{"compound": "Zn6S5Te", "space_group": "R3", "method": "WC", "mean electron effective mass [electron masses]": 0.16}
{"compound": "TiCrP8", "space_group": "C2", "method": "vdW-DF2", "net magnetic moment [μB per atom]": 0.0}